Simulation summary

When CN2Ti3 (Cmcm, no. 63) is calculated with LDA (remark: doubtful: it includes the strain energy of another functional's geometry), the heat of formation is -1.84 eV/atom.